HSE predicts that a Si dangling bond (backed by two N and one O) with added H near the interface of Si2N2O on Si(001) (3.4 Å into the amorphous Si2N2O from interface 2) (remark: one site in one model; a lower structure may be missing; not checked against measurements) has an E_B for H relative to H_i 4.5 Å into a-Si2N2O (E_F at Si midgap, E_B > 0 bound) of -0.63 eV and an E_b (>0 bound) vs. interstitial H at 4.5 Å in a-Si2N2O, E_F = E_CBM(Si) of 0.49 eV.